Computed values

- orthorhombic disodium sulfide in Pnma: DFT (r2SCAN) strongest infrared line 184 cm-1, strongest infrared line's intensity 124 km/mol, total infrared intensity 635 km/mol, highest polar longitudinal frequency 316 cm-1
- orthorhombic cesium samarium cadmium selenide CsSmCdSe3 in Cmcm: r2SCAN+rVV10 and r2SCAN strongest infrared line 115 cm-1, strongest infrared line's intensity 366 km/mol, total infrared intensity 1001 km/mol, highest polar longitudinal frequency 216 cm-1